Simulation summary

According to HSE06, a Cu substitutional on Hf in baddeleyite-type HfO2 (charge 0, spin 1/2, about C1 symmetry, nucleus: Hf with 7 O at 2.04 to 2.24 Å, 2.09 Å from the atom with the most spin) (remark: hardly checked against measurements for such a metal; a lower, rearranged state exists; the isotropic part lacks core polarization) has a principal component of A(¹⁷⁷Hf) with the smallest absolute value of -19.1 MHz, a ¹⁷⁷Hf HFC principal value A_ii (second largest in magnitude) of -19.9 MHz and a hafnium-177 hyperfine interaction tensor eigenvalue farthest from zero of -21.9 MHz.